Simulation summary

Bi2 Mg1 O4 (C2/m), at a pressure of 3 GPa by DFT-HSE06 → atomic volume 14 A^3/atom
RhNiCu2Al4 (Imm2) by DFT-HSE06 → electronic density of states near the Fermi level (within about 0.4 eV) 0.245 states/eV per atom
Fe2 Ga1 La1 (P63/mmc) by DFT-HSE06 → calculated band gap Eg 0.0 eV
Ga1 Pt1 V1 (Cmcm), under uniaxial strain of -4.5% in the [010] direction by DFT-HSE06 → calculated band gap Eg 0.0 eV
tetragonal zircon BiVO4, +0.8% equibiaxial strain in (100) by DFT-r2SCAN (remark: doubtful) → CBM effective mass 1.30 m_e
Ga1 Lu1 O1 Sc6 (F-43m) by SevenNet-0 (machine-learned potential) → lowest ω_opt(Γ) (< 0 if imaginary) -313.8 cm⁻¹
Hf1 Sc1 Zn4 (P63mc) by DFT-HSE06 → calculated band gap Eg 0.0 eV
cubic KCdF3 by PBEsol+D3(BJ) → enthalpy of formation -2.4 eV per atom